Simulation summary

threefold-coordinated Si with back bonds to one Ge, one O and one Si near the interface of HfO2/SiO2 on Si-strained Si0.5Ge0.5(001), 0.7 Å into the Si0.5Ge0.5 from interface 1, the upper (001) face of Si0.5Ge0.5 against SiO2, total charge 0, reaction: Si• + H2 → Si-H + H by r2SCAN + harmonic transition-state theory (remark: one path at one site in one model; the released atom ends up bonded, not free; only H's modes are counted; no tunnelling; the same calculation in HSE06 missed its lab check) => hydrogen/deuterium rate ratio of the forward reaction at 125 °C 4.5, hydrogen/deuterium rate ratio of the forward reaction at 400 °C 2.9, reverse H/D kinetic isotope effect at 125 °C 3.8, reverse H/D kinetic isotope effect at 400 °C 2.2
rock-salt MgO with 2 Be for Mg in 16 formula units, one quasi-random cell, (001) film clamped to the lattice of NbN, space group P1, pseudocubic axes a ≤ b by DFT (PBEsol) (remark: the same calculation in r2SCAN+rVV10 missed its lab check; r2SCAN+rVV10 missed a lab check of how strain shifts anatase's soft mode) => frequency of the a-polarised soft phonon 175 1/cm, frequency of the b-polarised soft phonon 148 1/cm, soft-mode frequency ω_s in the c direction 484 1/cm, soft-mode dielectric strength normalised to the sum over all polar phonons (E ∥ a) 0.13, fractional soft-mode contribution to ε_ion along b 0.20, fractional soft-mode contribution to ε_ion along c 0.13
gas-phase reaction AsH2I → AsH2 + I by PBE0-D3(BJ) => bond dissociation energy at 298 K (as an enthalpy) 204.9 kJ mol⁻¹, entropy change of the reaction at 298 K and 1 bar 118 J/(mol K)
reaction Ti(N(CH3)2)(NH2)(Cp)* → Ti(NH2)(Cp)* + N(CH3)2* on N/Ti-terminated TiN(100) by harmonic transition-state theory on r2SCAN+rVV10//rev-vdW-DF2 (remark: the same calculation in rev-vdW-DF2 missed its lab check on barriers) => 200 °C forward rate constant, log10(k/s⁻¹) -2.0, 300 °C forward rate constant, log10(k/s⁻¹) 0.7, 400 °C forward rate constant, log10(k/s⁻¹) 2.5, log10 of the backward rate constant in site⁻¹ s⁻¹ at 300 °C and unit coverages 6.9
the gas-phase reaction Co(CO)2(NO)(NCMe) → Co(CO)2(NO) + MeCN, NCMe: acetonitrile by PBE0-D3(BJ) => d_reactant(Co-N), leaving ligand 1.956 Å, total bond order to the leaving ligand (Wiberg-Mayer analysis) 0.28, inverse compliance constant of the breaking bond 117 N/m, net Bader charge on the leaving group in the reactant 0.01 e, electronic bond dissociation energy without fragment relaxation 109 kJ mol⁻¹
gas-phase reaction Al(CH3CH(CH2)CH3)2(CH3) → AlH(CH3CH(CH2)CH3)(CH3) + CH3C(CH2)CH3 by rev-vdW-DF2//PBE0-D3(BJ) (remark: the same calculation in ωB97M-V missed its lab check on main-group barriers; the saddle lies below the separated products) => ΔH‡_298 (single step) 81.9 kJ mol⁻¹
the reaction HI* → H* + I* on Mo(110) precovered with 10.7 O per nm², 1.12 nm² cell by rev-vdW-DF2 (remark: this method missed its lab check on clean surfaces' barriers; the layer has a lower arrangement that the search missed; any barrier to entering the layer is left out; the saddle is mainly another motion than the bond's breaking) => apparent activation barrier, referenced to the gas-phase reactant -0.55 eV
wurtzite ZnO with Be on 25% of the cation sites, (0001) film at -2% biaxial strain, one quasi-random Zn36Be12O48 cell, single domain by DFT (PBEsol) (remark: the same calculation in r2SCAN+rVV10 missed its lab check; linear only in small strains) => substrate-clamped piezoelectric constant d33,f in the out-of-plane direction 2.43 pm/V
interstitial H in amorphous In-Ga-Zn oxide (In:Ga:Zn = 2:3:1), 174-atom sample no. 2 by HSE06 (relaxed in HSE06) + transition-state theory with r2SCAN prefactors (remark: a learned potential made the glass; the activation energy is too high, to judge by measurements) => log₁₀ D_q (cm² s⁻¹), q = +1, at 100 °C -22.2, log₁₀ D_q (cm² s⁻¹), q = +1, at 200 °C -17.8, log₁₀ D_q (cm² s⁻¹), q = +1, at 300 °C -14.9, log₁₀ D_q (cm² s⁻¹), q = +1, at 400 °C -12.9
gaseous YCp2(NEtMe) by PBE0-D3(BJ) => dipole moment of the molecule, μ 0.64 D, energy of the highest occupied molecular orbital -5.48 eV, calculated ΔE_HOMO-LUMO 4.28 eV, ZPE 727.9 kJ mol⁻¹, standard-state entropy at 298 K 535 J/(mol K), harmonic vibrational frequency of the most intense IR band 792 1/cm
gaseous SnMeI, name: iodo(methyl)tin by ωB97M-V//ωB97X-D3(BJ) => ΔE_relax (cation, neutral geometry → cation geometry) -0.23 eV, ΔE for anion relaxation from the neutral equilibrium structure -0.19 eV
aqueous-phase [TaO(C2H4NO2)(OH)2(H2O)], octahedral, singlet, ligand bound by 1 amine N and 1 carboxyl O; ligand, in any protonation state: glycinate by B3LYP-D4/C-PCM with 12 explicit outer waters => Ta–O(ligand carboxyl) bond distance (mean) 2.089 Å, mean Ta–N_amine distance 2.313 Å, mean Ta–O(oxido) bond length 1.799 Å, mean Ta–O(hydroxo) distance 1.936 Å, mean Ta–O(water) bond distance 2.303 Å, number of hydrogen bonds donated to outer-sphere water molecules 4